Simulation summary

Compound & Space group & Method & Result \\
\hline
monoclinic ScCrSi$_2$S$_6$ & P2/c, #13 & GGA-PBE & site magnetic moment (max.) 2.64 Bohr magnetons; volume magnetization μ$_{0M}$ 0.00 T; FM stabilisation energy against the most favourable competing order -21 meV per magnetic atom \\
monoclinic KNaAu$_2$O$_4$ & P2/m, #10 & r2SCAN+rVV10 & D$_{calc}$ 6.86 g/cm3; cohesive energy (E$_{coh}$) 3.49 eV/atom \\